{"compound": "AlOs4Si3", "space_group": "Im-3m", "method": "DFT-r2SCAN", "ρ_calc [g/cc]": 14.19, "energy relative to the most stable decomposition products [meV per atom]": 17, "crystal binding energy relative to isolated atoms [eV atom⁻¹]": 6.66, "density of states at the Fermi level [per eV per atom]": 0.29}
{"compound": "Cs4O8Th3", "space_group": "C2/m", "method": "DFT-r2SCAN", "ρ_calc [g/cc]": 6.41, "crystal binding energy relative to isolated atoms [eV atom⁻¹]": 5.74}
{"compound": "Na3S3SbSe", "space_group": "R3m", "method": "DFT-r2SCAN", "ρ_calc [g/cc]": 3.16, "energy relative to the most stable decomposition products [meV per atom]": 3, "crystal binding energy relative to isolated atoms [eV atom⁻¹]": 3.07}
{"compound": "HfPb2", "space_group": "P6_222", "method": "DFT-r2SCAN", "ρ_calc [g/cc]": 13.31, "energy relative to the most stable decomposition products [meV per atom]": 120, "crystal binding energy relative to isolated atoms [eV atom⁻¹]": 3.96, "density of states at the Fermi level [per eV per atom]": 0.45}
{"compound": "Sr2Ag3Sb", "space_group": "P-6m2", "method": "DFT-r2SCAN", "ρ_calc [g/cc]": 6.19, "energy relative to the most stable decomposition products [meV per atom]": 73, "crystal binding energy relative to isolated atoms [eV atom⁻¹]": 3.00, "density of states at the Fermi level [per eV per atom]": 0.26}
{"compound": "rhombohedral GeTe", "lab value": "density 6.14 g/cm³, cohesive energy 589 kJ/mol, or 3.05 eV per atom (heats of formation)", "method": "r2SCAN+rVV10", "ρ_calc [g/cc]": 6.12, "energy relative to the most stable decomposition products [meV per atom]": 24, "crystal binding energy relative to isolated atoms [eV atom⁻¹]": 3.33}
{"compound": "AgI2K", "space_group": "Pnma", "method": "r2SCAN+rVV10", "ρ_calc [g/cc]": 4.46, "energy relative to the most stable decomposition products [meV per atom]": 19, "crystal binding energy relative to isolated atoms [eV atom⁻¹]": 2.71}
{"compound": "rock salt SSn", "space_group": "Fm-3m", "lab value": "SSn (Pnma): cohesive energy 682 kJ/mol (heats of formation); SSn (orthorhombic, Pnma): density 5.22 g/cm³ (298 K)", "method": "DFT-r2SCAN", "ρ_calc [g/cc]": 5.10, "crystal binding energy relative to isolated atoms [eV atom⁻¹]": 3.50, "density of states at the Fermi level [per eV per atom]": 0.013}
{"compound": "O5SZr", "space_group": "C2/c", "method": "r2SCAN+D4", "ρ_calc [g/cc]": 3.56, "energy relative to the most stable decomposition products [meV per atom]": 54}
{"compound": "Ba2FGa2H9", "space_group": "R3", "method": "DFT-r2SCAN", "ρ_calc [g/cc]": 3.93, "energy relative to the most stable decomposition products [meV per atom]": 36, "crystal binding energy relative to isolated atoms [eV atom⁻¹]": 2.94}
{"compound": "CuSb3Ti2", "space_group": "P-4m2", "method": "DFT-r2SCAN", "ρ_calc [g/cc]": 7.35, "energy relative to the most stable decomposition products [meV per atom]": 71, "crystal binding energy relative to isolated atoms [eV atom⁻¹]": 3.81, "density of states at the Fermi level [per eV per atom]": 0.61}
{"compound": "CCl2NbTi", "space_group": "P3m1", "method": "DFT-r2SCAN", "ρ_calc [g/cc]": 4.45, "energy relative to the most stable decomposition products [meV per atom]": 12, "crystal binding energy relative to isolated atoms [eV atom⁻¹]": 5.68, "density of states at the Fermi level [per eV per atom]": 0.24}